Computed values

Cu₂HgSnSSe₃ (space group Amm2) by PET-OMat-S (machine-learned potential) → VRH shear modulus G 16.91 GPa, modulus of elasticity (Hill average) 45.86 GPa, highest zone-center phonon frequency of the computed cell 289.4 1/cm, configurational energy (Cm ordering taken as zero) 40.52 meV/atom, Poisson's ratio (Hill) 0.355, aggregate compressional wave velocity VP 3.548 km/s
Ni₃CuAl₃ (space group R3m) by SevenNet-0 (machine-learned potential) → VRH shear modulus G 46.51 GPa, modulus of elasticity (Hill average) 126.2 GPa, C11 206.7 GPa, C12 123.4 GPa, C13 100.2 GPa, C33 262.4 GPa
C₃H₃FN₂O₃ (space group P2₁/m) by rVV10 → VRH shear modulus G 3.88 GPa, modulus of elasticity (Hill average) 10.50 GPa, Poisson's ratio (Hill) 0.353
LiNbRhIn (space group F4̄3m) by MACE-MPA-0 (machine-learned potential) → VRH shear modulus G 75.51 GPa, modulus of elasticity (Hill average) 194.6 GPa, C11 225.7 GPa, C12 117.6 GPa, C44 94.46 GPa, Poisson's ratio (Hill) 0.289
CrPt4CoP (space group P4/mmm) by PET-OMat-S (machine-learned potential) → VRH shear modulus G 76.33 GPa, modulus of elasticity (Hill average) 201.4 GPa, C11 288.2 GPa, C12 186.0 GPa, C13 117.9 GPa, C33 268.3 GPa
Cu2HgPbS2Te2 (space group Fmm2) by PET-OMAD-S (machine-learned potential) → VRH shear modulus G 10.09 GPa, modulus of elasticity (Hill average) 28.48 GPa, Poisson's ratio (Hill) 0.411, aggregate compressional wave velocity VP 3.127 km/s, S-wave velocity of the polycrystalline material 1.212 km/s, Debye temperature derived from elastic moduli 138.4 K
Cd₂SeTe (space group R3m) by PBEsol → VRH shear modulus G 14.51 GPa, modulus of elasticity (Hill average) 39.40 GPa, C11 69.81 GPa, C12 35.95 GPa, C13 32.34 GPa, C33 73.94 GPa
TiTaNiGa₅ (space group P4/mmm), constrained to the TiTaNiAl₅ lattice by HSE06 (remark: doubtful) → VRH shear modulus G 72.90 GPa, modulus of elasticity (Hill average) 183.7 GPa, C11 189.5 GPa, C12 124.7 GPa, C13 74.25 GPa, C33 224.2 GPa
Y₆Al₂O (space group Fm3̄m) by MACE-MPA-0 (machine-learned potential) → VRH shear modulus G 34.88 GPa, modulus of elasticity (Hill average) 87.82 GPa, C11 97.99 GPa, C12 42.04 GPa, C44 40.43 GPa, Poisson's ratio (Hill) 0.259
In₆GaP₇ (space group R3) by MACE-MPA-0 (machine-learned potential) → VRH shear modulus G 30.14 GPa, modulus of elasticity (Hill average) 79.04 GPa, C11 116.8 GPa, C12 49.65 GPa, C13 42.65 GPa, C33 124.5 GPa
ZrNb₃CrN₅ (space group R3m) by MACE-MPA-0 (machine-learned potential) → VRH shear modulus G 90.80 GPa, modulus of elasticity (Hill average) 245.8 GPa, C11 394.8 GPa, C12 207.5 GPa, C13 239.1 GPa, C33 356.8 GPa
In₂PAs (space group P4̄m2) by LDA → VRH shear modulus G 30.99 GPa, modulus of elasticity (Hill average) 80.33 GPa, total-energy difference E − E_P3m1 -7.63 meV/atom, Poisson's ratio (Hill) 0.296, empirically estimated Vickers hardness 4.679 GPa, aggregate compressional wave velocity VP 4.457 km/s